Simulation summary

Within r²SCAN, a Zn atom (bonded to 4 O; 3.86 Å from the defect) at an O vacancy (charge +2; the missing O was bonded to 1 In and 3 Zn; nearest metals Zn at 2.5 Å, In at 2.8 Å, Zn at 2.9 Å, Zn at 3.0 Å and Zn at 3.1 Å) in amorphous indium-zinc oxide (1:2 In:Zn) (remark: not checked against measurements; a learned potential made the glass; without the cell's charged background, about 0.2 eV higher per unit of positive charge; with the core hole its sign may differ) is found to have an initial-state Zn 1s core-level binding energy shift relative to the Zn average in the defect-free film of -0.06 eV and an initial-state chemical shift of the Zn 1s XPS binding energy from the same atom's defect-free value of 0.12 eV.

A surface N atom (bonded to 3 Al, and to Ta of the adsorbate; 0.1 Å above the adsorbate-free surface's top heavy atom; one of 2 alike) beside intact adsorbed TaCl5 on bare AlN(10-10) (coverage 1.08 per nm²) was studied in r²SCAN+rVV10 (remark: partly dissociated, with a bond stretched by over 18%; at best metastable, as a reacted form is lower), where its distance from N to its nearest bonded Al neighbour equals 1.90 Å, its max. N-Al bond distance equals 2.00 Å and its surface–adsorbate N–Ta bond length equals 2.05 Å.

the reaction cyclo[CH2CH2CH2CH2CH2CH2CHCH]* → cyclo[CH2CH2CH2CHCH2CH2CHCH]* + H* on Pt(111) was studied in RPBE//rev-vdW-DF2 (remark: not checked against measurements), where its ΔE of reaction with adsorbates at infinite separation equals 0.73 eV.

Within r²SCAN, a nearest-neighbor C_O–La_Al pair in sapphire (Al2O3) (ground-state structure at each charge state q) (remark: not checked against measurements) is found to have a lowest principal elastic dipole moment at charge 0 (positive sign: defect expands the lattice) of 29.0 eV, an intermediate principal elastic dipole component, charge 0 (sign convention: positive = expansive) of 31.5 eV and a maximum eigenvalue of the elastic dipole tensor Pij for q = 0 (positive = expansive) of 46.8 eV.

Within r²SCAN, F on O's site next to Mg on Al's site in rhombohedral LaAlO3 (R-3c) (charge 0) is found to have an O Bader charge averaged over 4 atoms located 2.2 Å from the center of the defect of -1.52 e, an atoms-in-molecules (AIM) charge of one lanthanum atom 2.8 Å from the defect's center of 2.16 e, a La Bader charge averaged over 2 atoms located 2.9 Å from the center of the defect of 2.15 e, an atoms-in-molecules (AIM) charge of one aluminum atom 2.9 Å from the defect's center of 2.52 e, an atoms-in-molecules (AIM) charge of one oxygen atom 3.0 Å from the defect's center of -1.52 e and an atoms-in-molecules (AIM) charge of one lanthanum atom 3.0 Å from the defect's center of 2.15 e.

Within r²SCAN, a nearest-neighbor N_O–Zr_La pair in A-La2O3 (ground-state structure at each charge state q) (remark: not checked against measurements) is found to have a lowest of the three principal elastic dipole components, charge -2, Fermi level pinned to the VBM (positive = lattice dilation) of -3.4 eV, a second-largest principal value of the elastic dipole tensor Pij at q = -2 with the Fermi level at the valence band edge (positive sign for expansion) of 2.6 eV and a highest principal component of the elastic dipole tensor, P_max (charge state -2, Fermi level at the valence band maximum, positive for expansion of the host) of 5.8 eV.

The recoil ejection of Ge from the surface of bare (100) face of Si0.5Ge0.5 reconstructed into a p(2×2) pattern of tilted dimers (out-of-plane outward kick to Ge, recoil energy 9.73 eV, surface bonds 3 Ge-Ge and 1 Ge-Si, 1.50 Å below the highest atom, 1.22 nm² cell, T 0 K, one MD run) was studied in r²SCAN molecular dynamics, where its restoring force on Ge at 92.29 fs equals 1.81 eV/Å, its restoring force on Ge at 112.6 fs equals 1.49 eV/Å, its restoring force on Ge at 136.05 fs equals 1.07 eV/Å, its restoring force on Ge at 167.85 fs equals 0.51 eV/Å and its restoring force on Ge at 199.64 fs equals 0.19 eV/Å.

Within DD-RSH-CAM, Mn_i in zinc-blende GaP (F-43m, cubic) is found to have a shortest Mn–P separation, defect charge +2 of 2.42 Å, a shortest Mn–P separation, defect charge +1 of 2.36 Å and a shortest Mn–P separation, defect charge 0 of 2.37 Å.

Within HISS, missing O atom near the interface of amorphous SiO2 with amorphous InGaZnO4, atomistic model 2 (0.4 Å into the a-SiO2 from interface 1) (remark: one site in one model; includes a wider rearrangement of the stack; an unsure charge correction; the same calculation in HSE06 missed its lab check) is found to have a defect level (+2/0) above EV of a-InGaZnO4 of 2.19 eV.

an unsupported 6-cation-layer ZrO2 (-111) slab cleaved from the monoclinic P21/c phase (with 2 H2O taken up on each face, doped with 2 N for O and 1 O vacancy per 44 Å² cell, dopants in the second cation layer) was studied in PBEsol on r²SCAN+rVV10 geometries (remark: the same calculation in r2SCAN+rVV10 missed its lab check), where its ΔE_seg referenced to the centre of the slab (negative favours segregation) equals -0.041 eV per N.

CH3-precovered (7.9 nm⁻²), Si-terminated TaSi2(10-12) with adsorbed SiH3SiH2SiH2 (supercell area of 1.53 nm²) was studied in rev-vdW-DF2 (remark: this method missed its lab check on clean surfaces; the surface itself rearranges; the layer rearranges into a higher form than its reference, and a lower one may exist; the layer has a lower arrangement that the search missed), where its formation energy (reference species: SiH4(g), H2(g)) equals 0.12 eV.

A Ga atom (bonded to 4 O; 2.92 Å from the defect) at interstitial H (charge -1; as a hydroxyl; nearest metals Zn at 2.6 Å, In at 2.7 Å, Ga at 2.8 Å, In at 2.9 Å and In at 2.9 Å) in amorphous multicomponent oxide with In, Ga and Zn cations in a mole ratio of 5:1:6 was studied in r²SCAN (remark: not checked against measurements; a learned potential made the glass; it may ionize in a larger cell; metals trap two of the electrons, and in HSE06 such forms are almost never as stable as charge +1; without the cell's charged background, about 0.2 eV higher per unit of positive charge; with the core hole its sign may differ), where its initial-state Ga 1s core-level binding energy shift relative to the Ga average in the defect-free film equals 0.53 eV and its initial-state chemical shift of the Ga 1s XPS binding energy from the same atom's defect-free value equals 0.16 eV.

Hf diffusion along the coincident-site Rh(111)/Al2O3(0001) heterointerface (Al-terminated α-Al2O3) (3:1 supercell match, relative rotation 30°, with the strain (-2.2% and -2.2%) applied to Al2O3) was studied in RPBE (remark: the same calculation in r2SCAN missed its lab check; an idealized interface; the cell's two interfaces act on each other across the thin layer), where its Q ∥ [-101] (incl. any defect formation) equals 2.33 eV, its Q ∥ [1-21] (incl. any defect formation) equals 2.33 eV, its activation energy difference relative to bulk diffusion, along the easiest direction equals -0.95 eV and its difference between grain-boundary and bulk activation energies plus segregation energy (lowest-barrier direction) equals -2.10 eV.

gaseous YCl2(OiPr) (name: dichloro(isopropoxo)yttrium) was studied in CCSD(T)//ωB97X-D3(BJ) (remark: not checked against measurements), where its vertical ionization potential equals 10.43 eV, its AIE equals 9.60 eV, its vertical electron affinity (VEA) equals 0.94 eV, its adiabatic EA equals 1.14 eV and its vertical photodetachment energy of the anion equals 1.35 eV.

the reaction IrCl(CO)3* → IrCl(CO)2* + CO* on Ir(111) precovered with 5.8 CH3 per nm² (1.03 nm² cell) was studied in harmonic transition-state theory on RPBE//rev-vdW-DF2 (remark: an adsorbed state may be short-lived; the saddle has no imaginary mode on a rigid slab; the layer rearranges into a higher form than its reference, and a lower one may exist; may be too fast, as any rise to the separated fragments isn't counted; the reactant is unbound in this method, so this means little), where its log10 of the forward rate constant in s⁻¹ at 200 °C equals 9.2, its log10 of the forward rate constant in s⁻¹ at 300 °C equals 9.8 and its log10 of the forward rate constant in s⁻¹ at 400 °C equals 10.3.

An N atom (bonded to 2 C and Sn; one of 2 alike) of intact adsorbed Sn(NMe2)4 on bare (001) surface of C54-TiSi2 (adsorbed at an areal density of 0.64/nm²) was studied in PBEsol ΔSCF on r²SCAN+rVV10 geometries (remark: not checked against measurements; the thin slab distorts; the surface is metastable, as it has a lower form; partly dissociated, with a bond stretched by over 18%; at best metastable, as a reacted form is lower), where its Fermi-referenced nitrogen 1s binding energy plus the adsorbate-free surface's work function, minus the 1s binding energy of nitrogen bonded to 2 C and Sn in gaseous Sn(NMe2)4 equals -1.73 eV.